Calculated properties

Calculations on an O atom (bonded to 1 In and 2 Ga; 3.25 Å from the defect) at an O vacancy (charge 0; the missing O was bonded to 2 In and 1 Zn; nearest metals Zn at 1.6 Å, In at 1.9 Å, In at 1.9 Å, Ga at 3.3 Å and Zn at 3.6 Å) in amorphous InGaZnO4 (cooled at 3 K/ps) with DFT-r2SCAN (remark: not checked against measurements; a learned potential made the glass; with the core hole its sign may differ) yield an initial-state O 1s binding-energy shift (relative to its element's mean in the defect-free film) of -0.22 eV and an initial-state O 1s binding-energy shift (relative to the same atom without the defect) of 0.05 eV.